rhombohedral Ga$_4$Al$_3$P$_3$Sb$_4$ (No. 160); r²SCAN+D3(BJ); formation energy from the elements: -0.29 eV atom⁻¹
orthorhombic YbPd$_3$Pt$_2$ (No. 65); DFT (r2SCAN) (remark: doubtful: two programs disagree under PBEsol); formation energy from the elements: -0.60 eV atom⁻¹
rhombohedral Lu$_6$TeO$_{12}$ (No. 148); MACE-MPA-0+D3(BJ) (machine-learned potential); formation energy from the elements: -3.47 eV atom⁻¹
K2Cu2SiC3 (I4mm); hybrid DFT (HSE06); formation energy from the elements: 0.48 eV atom⁻¹
tetragonal Cs$_2$AgCuCl$_6$ (No. 139); DFT (r2SCAN); formation energy from the elements: -1.36 eV atom⁻¹
orthorhombic Sc$_4$SbP$_2$S (No. 65); DFT (PBEsol); formation energy from the elements: -1.50 eV atom⁻¹
rhombohedral Sc$_2$Te$_3$ (scandium(III) telluride) (No. 167); hybrid DFT (HSE06); formation energy from the elements: -1.43 eV atom⁻¹
tetragonal Mo$_2$RuCu (No. 99); DFT (PBEsol); formation energy from the elements: 0.22 eV atom⁻¹